Simulation summary

crystal & system & functional & remark & Hf 4f7/2 core ionization energy (relative to the vacuum level of the surface with no adsorbate, calibrated using one experimental peak) [eV] \\
\hline
HfO2(001) (monoclinic, clean surface) & surface Hf atom (bonded to 4 O, and to 2 Cl of the adsorbate; 0.8 Å below the adsorbate-free surface's top heavy atom) beside reacted TaCl5 (split into Cl4Ta (on Hf and O) and Cl (on Hf)), areal coverage of 0.95 per square nanometer & HSE06 ΔSCF on r2SCAN+rVV10 geometries & its lab check passed, but had no case like this; the surface is metastable, as it has a lower form; its calibration, in a metal, may not carry over; other products may be lower; less sure for a transition metal in a compound & 22.36 \\